First-principles data

When Pd3Be [Cmcm] is calculated with DFT (PBEsol) (remark: not checked against measurements), the ρλ along the a axis at constant λ is 8.82 ×10⁻¹⁶ Ω m², the ρ₀λ product along b (constant mean free path approximation) is 13.2 ×10⁻¹⁶ Ω m², the (ρ₀λ)_c, constant mean free path is 15.6 ×10⁻¹⁶ Ω m² and the (ρ₀λ)_avg, average over transport directions, constant mean free path is 11.9 ×10⁻¹⁶ Ω m².